Simulation summary

DFT-LDA run on B2 iron monosilicide, at 12 GPa finished: volume = 10 Å³/atom
MACE-MPA-0 (machine-learned potential) run on Ba₂Zn₂SiIn (No. 187) finished: shear modulus (Hill average) = 16.47 GPa, Young's modulus (Hill average) = 42.39 GPa, elastic constant C11 = 59.27 GPa, elastic constant C12 = 29.84 GPa, elastic constant C13 = 19.04 GPa, elastic constant C33 = 48.50 GPa
hybrid DFT (HSE06) run on cadmium germanium nitride (CdGeN₂) (No. 122) finished: calculated band gap = 2.0 eV
r2SCAN+D4 run on Cs4KCuO2Te (P4/mmm) (remark: without LO-TO splitting) finished: highest zone-center phonon = 608 cm-1
DFT (PBEsol) run on NaLa₂TaO₆ (No. 14), uniaxial [100] strain of +1% finished: volume = 14 Å³/atom
hybrid DFT (HSE06) run on Mg2LaGdSc4Pt4 (C2/m) finished: magnetic moment = 0.6 μB/atom
DFT (PBEsol) run on W₂TiSiC₄ (No. 156) finished: formation energy = 0.2 eV/atom
DFT (PBEsol) run on TaMo₅ (No. 65) finished: volume = 16 Å³/atom
r2SCAN+D3(BJ)-ATM run on Ta₂V₅ (No. 139), same cell size and shape as Ta₂Nb₅ finished: density of states within about 0.2 eV of the Fermi level = 1.835 states/eV per atom
DFT (r2SCAN) run on Pb₂HgSnS₄ (No. 25) finished: density of states within about 0.4 eV of the Fermi level = 0.133 states/eV per atom
PET-MAD-S 1.6 (machine-learned potential) run on AlGa₃N₃P (No. 8) finished: longitudinal speed of sound in a polycrystal = 7.350 km/s, transverse speed of sound in a polycrystal = 4.151 km/s, elastic Debye temperature = 582.5 K
r2SCAN+rVV10 run on WTe2 (R3m), -1.5% biaxial strain in the (0001) plane finished: energy relative to the unstrained cell = 5.948 meV/atom, mean in-plane stress, positive in tension = -2.454 GPa
rVV10 run on Sn₇GeAs₈Se₈ (No. 3), at 1 GPa finished: lowest optical phonon at the zone centre (negative if imaginary) = 21.99 cm⁻¹
DFT (r2SCAN) run on Mo₂TiSi₃ (No. 38), uniaxial [010] strain of -1.5% finished: volume = 14 Å³/atom
DFT-LDA run on RhGeO4 (Cmmm) finished: lowest optical phonon at the zone centre (negative if imaginary) = 94.27 cm⁻¹
DFT (PBEsol) run on Y₂LuAlO₆ (No. 148) (remark: without LO-TO splitting) finished: highest zone-center phonon = 680 cm-1